DFT results

An atomically thin sheet of Sc$_{2}$BiSbTe$_{6}$ (space group Pm, No. 6) (N = 2 layers) was studied in HSE (remark: doubtful), where its electron affinity (EA) equals 5.74 eV. Within PBEsol+U, stannite Cu$_{2}$HgSnS$_{4}$ is found to have a theoretical occupied-unoccupied gap of 0.119 eV. Within HSE, the (001) surface of MgHf5Ir6 (space group Immm) (19.6 Å film) is found to have a N(E) within ~0.2 eV of E$_{F}$ of 0.443 states/eV per atom. Hf$_{2}$S$_{3}$Te (space group C2/m, No. 12) was studied in HSE06+D3, where its cell volume per atom equals 24.8 Å³/atom. antiperovskite Co$_{3}$CuN was studied in r²SCAN, where its N(E) within ~0.4 eV of E$_{F}$ equals 0.537 states/eV per atom, its DOS spin polarization near E$_{F}$ equals -68.76 % and its largest local spin magnetic moment μ$_{spin}$ equals 1.647 μB. Within HSE, HfIrNi (space group P2$_{1}$/m, No. 11) is found to have a N(E) within ~0.4 eV of E$_{F}$ of 0.515 states/eV per atom. Within SevenNet-0 (machine-learned potential), LiBa$_{2}$RuO$_{6}$(110) surface (space group Fm-3m, No. 225) (11.3 Å thick film) is found to have a γ$_{surf}$ of 0.52 J/m². Substitutional Na on the Sr site (12-fold site) in n = 2 Ruddlesden–Popper Sr$_{3}$Ti$_{2}$O$_{7}$ (1 in every 6 substituted) was studied in LDA+U, where its net spin magnetic moment per cell equals 0.965 μB and its largest local spin magnetic moment μ$_{spin}$ equals 0.160 μB. Within HSE, La$_{3}$Mn$_{2}$N$_{5}$(100) surface (space group Immm, No. 71) (3.6 Å thick film) (remark: not the ground state) is found to have a magnetization M of 0.80 Bohr magnetons per atom. Within r²SCAN, a neutral vacant Cu site (site 2 of 2) in La$_{4}$Cu$_{3}$S$_{4}$O$_{4}$ (space group Fmm2, No. 42) (30-atom host supercell, chemical potentials taken from the elemental phases) is found to have a formation energy of 1.09 eV. Within MACE-MPA-0 (machine-learned potential), substitutional Rh on the Si site in magnesium orthosilicate (space group Cmc2$_{1}$, No. 36) (1 in every 6 substituted) is found to have a substitutional energy of 5.26 eV. Neutral antisite Ir on the Ni sublattice (site 1 of 3) in IrNi$_{5}$ (space group C2/m, No. 12) (36-atom supercell, Ir-rich conditions) was studied in GGA-PBEsol, where its formation energy equals 0.14 eV.